Calculated properties

We ran r2SCAN meta-GGA on the F_{O}-V_{O} complex in zircon (ZrSiO₄) (net charge +3 e) (remark: such values missed their lab check, which had only other elements) and found that its defect-induced change in the 3d binding energy of one zirconium atom 3.0 Å from the center of the defect (initial-state model, relative to the perfect crystal) is 0.79 eV, its defect-induced change in the 3d binding energy of one zirconium atom 3.1 Å from the center of the defect (initial-state model, relative to the perfect crystal) is 0.91 eV, its defect-induced change in the 3d binding energy of one zirconium atom 3.7 Å from the center of the defect (initial-state model, relative to the perfect crystal) is 0.61 eV, its defect-induced change in the 3d binding energy of one zirconium atom 3.8 Å from the center of the defect (initial-state model, relative to the perfect crystal) is 0.90 eV and its defect-induced change in the 3d binding energy of one zirconium atom 4.9 Å from the center of the defect (initial-state model, relative to the perfect crystal) is 1.10 eV.